{"formula": "rhombohedral BaTiO3", "sg": "R3m", "case": "+2.4% biaxial strain in the (0001) plane, other dimensions held", "xc": "PBE", "direction-averaged hole mass mh (harmonic mean) [m_e]": 1.514, "energy relative to the unstrained structure [meV/atom]": 11.89, "average in-plane normal stress (+ tensile, − compressive) [GPa]": 5.894}